Within GW (G0W0 from r2SCAN), BBa3O3Sb (space group P63/mmc) is found to have a calculated direct band gap of 3.02 eV, a Z factor at the valence band edge of 0.78, a quasiparticle renormalization factor Z at the CBM of 0.80, a calculated band gap with SOC of 2.95 eV and a calculated direct gap Eg,dir with spin-orbit coupling included of 2.95 eV. Within HSE06, B6O12TeZn4 (space group I-43m) is found to have a calculated direct band gap of 6.05 eV, a calculated band gap with SOC of 5.90 eV and a calculated direct gap Eg,dir with spin-orbit coupling included of 5.90 eV. Within HSE06, CsBa2PaS5 (space group Immm) is found to have a calculated direct band gap of 2.65 eV, a calculated band gap with SOC of 2.48 eV and a calculated direct gap Eg,dir with spin-orbit coupling included of 2.52 eV. Within HSE06, Zn2OS (space group I-42d) is found to have a calculated direct band gap of 2.56 eV and a calculated band gap with SOC of 2.56 eV. Measurements on ZnO0.5S0.5 (alloy) find a band gap of 2.6 eV (films by pulsed laser deposition and ALD). Within HSE06, AgCuPu2O8 (space group P-1) is found to have a calculated direct band gap of 1.83 eV. Within HSE06, BaLaBiNiO6 (space group P1) is found to have a calculated direct band gap of 1.91 eV and a calculated band gap with SOC of 1.93 eV. Within HSE06, Hg2P3Cl (space group C2/c) is found to have a calculated direct band gap of 2.27 eV, a calculated band gap with SOC of 1.73 eV and a calculated direct gap Eg,dir with spin-orbit coupling included of 2.26 eV. Ge2O7VYb (space group P1) was studied in HSE06, where its calculated direct band gap equals 2.52 eV. Within HSE06, Br6H2W (space group C2/c) is found to have a calculated direct band gap of 1.31 eV. dicobalt diphosphate (space group P-1) was studied in HSE06, where its calculated direct band gap equals 4.95 eV. Within HSE06, MgGe4V2O12 (space group P1) is found to have a calculated direct band gap of 3.32 eV. CaMgO4Pb (space group Imma) was studied in HSE06, where its calculated direct band gap equals 2.60 eV, its calculated band gap with SOC equals 2.60 eV and its calculated direct gap Eg,dir with spin-orbit coupling included equals 2.60 eV. Within HSE06, C11H7ClN4O (space group P-1) is found to have a calculated direct band gap of 3.34 eV and a calculated band gap with SOC of 3.30 eV. Within HSE06, CoK3O8Tl3 (space group R-3m) is found to have a calculated direct band gap of 1.94 eV and a calculated band gap with SOC of 1.76 eV. Ti2IBr3 (space group Pmn21) was studied in HSE06, where its calculated direct band gap equals 2.74 eV and its calculated band gap with SOC equals 2.55 eV. C26H8F2N4S4 (space group P-1) was studied in HSE06, where its calculated direct band gap equals 0.81 eV and its calculated band gap with SOC equals 0.78 eV. AlBr3H6N2 (space group C2/m) was studied in HSE06, where its calculated direct band gap equals 5.18 eV and its calculated band gap with SOC equals 4.68 eV. Within HSE06, Cl5La3O4Ti (space group Pnma) is found to have a calculated direct band gap of 5.13 eV and a calculated band gap with SOC of 5.11 eV. Within HSE06, barium hexafluoropalladate(IV) (space group R-3) is found to have a calculated direct band gap of 4.54 eV and a calculated band gap with SOC of 4.44 eV. Cs(BF4)2 (space group C2/m) was studied in r2SCAN, where its calculated direct band gap equals 1.14 eV. Within r2SCAN+rVV10, Br8Ra3Rb2 (space group C2/m) is found to have a calculated direct band gap of 4.77 eV and a calculated band gap with SOC of 4.66 eV. Within HSE06, Tl2PdBr2Cl2 (space group Cmmm) is found to have a calculated direct band gap of 2.24 eV, a calculated band gap with SOC of 1.56 eV and a calculated direct gap Eg,dir with spin-orbit coupling included of 2.21 eV. MgPTe3 (space group C2/m) was studied in HSE06, where its calculated direct band gap equals 1.57 eV, its calculated band gap with SOC equals 1.44 eV and its calculated direct gap Eg,dir with spin-orbit coupling included equals 1.51 eV. Within HSE06, monazite-type strontium selenate is found to have a calculated direct band gap of 5.99 eV and a calculated band gap with SOC of 5.97 eV. F8Fe4Li2O3 (space group P-1) was studied in HSE06, where its calculated direct band gap equals 3.73 eV. Cl6K3Mn (space group P21/c) was studied in HSE06, where its calculated direct band gap equals 1.86 eV. BaCa2Se3 (space group P-3m1) was studied in r2SCAN+rVV10, where its calculated direct band gap equals 2.84 eV. Within HSE06, Sr2ScNbO6 (space group C2/m) is found to have a calculated direct band gap of 4.57 eV and a calculated band gap with SOC of 4.49 eV. C3H7N11O2 (space group Cc) was studied in HSE06, where its calculated direct band gap equals 2.35 eV and its calculated band gap with SOC equals 2.25 eV. Within HSE06, Aurivillius-phase Bi2O9W2 (space group Pbcn) is found to have a calculated direct band gap of 3.64 eV, a calculated band gap with SOC of 3.51 eV and a calculated direct gap Eg,dir with spin-orbit coupling included of 3.57 eV. As measured, Bi2O9W2 (aurivillius-like) has a band gap of 3.0 eV. Within HSE06, ClI2N3Sr6 (space group P-3m1) is found to have a calculated direct band gap of 2.86 eV, a calculated band gap with SOC of 2.85 eV and a calculated direct gap Eg,dir with spin-orbit coupling included of 2.85 eV. Within HSE06, Fe2(C2O4)(HPO4)2·2H2O (space group P-1) is found to have a calculated direct band gap of 4.16 eV.